Calculated properties

| formula | system | method | remark | result |
|---|---|---|---|---|
| otherwise H-passivated Ge(001)-2×1 surface | reaction Cl* + H* → HCl(g) (recombinative desorption) at the two atoms of one dimer (Ge-Cl and Sn-H), surface cell area 2.56 nm² | RPBE//r2SCAN+rVV10 | not checked against measurements | reaction energy with products at infinite separation 1.05 eV; energy of reaction to the adsorbed products (desorption not included) 1.08 eV; ΔE_des of the gaseous product -0.03 eV |
| reaction Ru(C6H6)* + O* → Ru(cyclo[CCHCHCHCHCH])* + OH* on Ru(10-11) | - | r2SCAN+rVV10//rev-vdW-DF2 | this method puts whole depositions too far uphill | energy of reaction with all species adsorbed separately 0.22 eV |
| splitting of MoO(OH)Br2* into co-products MoOBr2* and OH* on the (111) face of molybdenum | - | r2SCAN+rVV10//rev-vdW-DF2 | this method puts whole depositions too far uphill | energy of reaction with all species adsorbed separately -0.24 eV |
| hydrogenated amorphous silicon carbonitride (SiCN:H) with 39% H (modelled as Si36N22C28H54) | reaction Si-N + HF → Si-F + H-N of one molecule with one Si-N bond, at one 1.73 Å bond picked as typical, with the attacked Si bonded to 1 H and 3 N, and the leaving N to 3 Si at angles of 100° and 131° to the bond | r2SCAN+rVV10 | this method missed its lab check on reaction energies; the glass is a bond-switching model; the attacked bond doesn't fully break | net reaction energy E_rxn (reference: molecule in vacuum and empty glass matrix, negative values favorable) -0.29 eV |
| SiClN(CH3)2* dissociation to SiN(CH3)2* + Cl* on Ni-terminated δ-Ni2Si(100) (cell axes ordered b < a < c) | - | optB88-vdW//rev-vdW-DF2 | not checked against measurements | energy of reaction with all species adsorbed separately 0.11 eV |
| CHCHCHC(ads) → CCHCHC(ads) + H(ads) on the Co(0001) surface | - | RPBE//rev-vdW-DF2 | not checked against measurements | energy of reaction with all species adsorbed separately -0.03 eV |
| the reaction Al(CH3CH(CH2)CH3)2(N(CH3)2)* → Al(CH3CH(CH2)CH3)2* + N(CH3)2* on Al-terminated Al3Ti(110) | - | r2SCAN+rVV10//rev-vdW-DF2 | this method puts whole depositions too far uphill | energy of reaction with all species adsorbed separately -0.06 eV |
| the reaction Ti(NH3)CpCl2* → TiCpCl2* + NH3* on N/Ti-terminated TiN(100) | - | rev-vdW-DF2 | this method puts whole depositions too far uphill | energy of reaction with all species adsorbed separately -0.92 eV |
| elementary step C2H5* → CH3* + CH2* on Ti5Si3(0001) with mixed Si/Ti termination | - | RPBE//rev-vdW-DF2 | not checked against measurements; its magnetic state may differ from rev-vdW-DF2's; the program warned about an electronic state | energy of reaction with all species adsorbed separately -0.32 eV |
| elementary step Co(CO)2(NO)* → Co(CO)2* + NO* on CoSi(100) with mixed Co/Si termination | - | optB88-vdW//rev-vdW-DF2 | this method puts whole depositions too far uphill | energy of reaction with all species adsorbed separately -0.01 eV |
| methylated amorphous SiO2 (a model of SiOCH), with 2.8 Si-CH3 and 1.4 OH per nm² | reaction O-[C4H12NSi]* + Ta(NMe2)5 → O-Ta(NMe2)4* + [C4H12NSi]NMe2 (Ta(NMe2)5 = pentakis(dimethylamido)tantalum) at a full inhibitor layer of bis(dimethylamino)dimethylsilane (bound by SiMe2(NMe2)2 + H* → SiC4H12N* + C2H7N; 0.7 per nm²), 1.45 nm² cell | optB88-vdW//r2SCAN+rVV10 | not checked against measurements; one patch of a glass that a learned potential made; the slab may have a lower form | adsorbed-product state energy with respect to the isolated reactants -0.74 eV; ΔE_rxn (separated reactants → separated products) -0.41 eV |
| AlBr2I* → AlBrI* + Br* on the Al-terminated Al3Ta(110) surface | - | RPBE//rev-vdW-DF2 | this method puts whole depositions too far uphill | energy of reaction with all species adsorbed separately 0.22 eV |
| reaction of adsorbed SiN(CH3)2 with adsorbed H to give adsorbed HN(CH3)2 and adsorbed Si on the Si-terminated (110) surface of Mo5Si3 | - | RPBE//rev-vdW-DF2 | not checked against measurements | energy of reaction with all species adsorbed separately 1.00 eV |
| BBB* -> B2* + B* on γ-TiAl(110) with Al termination | - | r2SCAN+rVV10//rev-vdW-DF2 | not checked against measurements; the slab's lower magnetic state isn't used | energy of reaction with all species adsorbed separately 0.88 eV |
| SiH2I2* → SiH2I* + I* on the Si-terminated Mo3Si(110) surface | - | r2SCAN+rVV10//rev-vdW-DF2 | not checked against measurements | energy of reaction with all species adsorbed separately -0.08 eV |
| 4H-SiC(0001) with all other sites capped by H | reaction SiH2Cl2(g) → SiHCl2* + H* (dissociative adsorption) at two neighbouring top atoms (bare Si and bare Si), surface cell area 0.98 nm² | RPBE//r2SCAN+rVV10 | not checked against measurements; its electronic state is in doubt | reaction energy with the separated reactants as the zero of energy, to the product -1.95 eV |
| reaction Ti(CH3CH(CH2)O)(CH3CH(CH3)O)* → Ti(CH3CH(CH3)O)* + CH3CH(CH2)O* on Si/Ti-terminated C54-TiSi2(131) (axes a < b < c) | - | rev-vdW-DF2 | this method puts whole depositions too far uphill | energy of reaction with all species adsorbed separately 0.86 eV |
| the reaction CH3CH(CH3)NCHCHNH* → CH3CH(CH3)NCHCHN* + H* on Ni/Si-terminated NiSi(111) | - | RPBE//rev-vdW-DF2 | not checked against measurements; the surface itself rearranges | energy of reaction with all species adsorbed separately -0.04 eV |
| reaction SiC* → C* + Si* on Si-terminated CoSi2(111) | - | optB88-vdW//rev-vdW-DF2 | not checked against measurements; the surface itself rearranges | energy of reaction with all species adsorbed separately 0.48 eV |
| reaction Al(EtCp)* → Al* + (EtCp)* on Al/Co-terminated CoAl(110) | - | RPBE//rev-vdW-DF2 | this method puts whole depositions too far uphill | energy of reaction with all species adsorbed separately 1.09 eV |
| Si(111) with every top Si atom bearing a single Cl | etch step (*Si)2SiCl2 → the surface without it + SiCl2(g) (SiCl2 leaving; once the site has reacted with 1 Cl2), surface unit cell of 1.15 nm² | HSE06-D3(BJ)//r2SCAN+rVV10 | r2SCAN+rVV10 missed its lab check on desorption; an adsorbed atom starts beneath the surface; includes the strain of a crowded layer | ΔE_rxn (to separated products) 0.81 eV |
| reaction Mo((CH3)3CN)2(N(CH3)2)(NH)* + H* → Mo((CH3)3CN)2(NH)* + HN(CH3)2* on Mo/N-terminated β-Mo2N(001) | - | r2SCAN+rVV10//rev-vdW-DF2 | this method puts whole depositions too far uphill; the program warned about an electronic state | energy of reaction with all species adsorbed separately 0.38 eV |
| amorphous Si3N4 with 4.3 NH2 and 4.3 NH per nm², carrying the product of Mo(C6H6)2 → Mo(C6H6)* + C6H6 | reaction Mo(C6H6)* + H2 → MoH(C6H6)* + H* (with that H on an atom that held the fragment, with further changes of bonds), 1.16 nm² surface unit cell | r2SCAN+rVV10 | not checked against measurements; its edge-sharing tetrahedra may be unusually reactive; one patch of a glass that a learned potential made; other bonds change too; the precursor's own reaction is doubtful; the slab has a lower form | adsorbed-product state energy with respect to the isolated reactants -0.07 eV |
| the reaction SiClI* → SiCl* + I* on Si-terminated NbSi2(10-12) | - | optB88-vdW//rev-vdW-DF2 | not checked against measurements | energy of reaction with all species adsorbed separately -0.93 eV |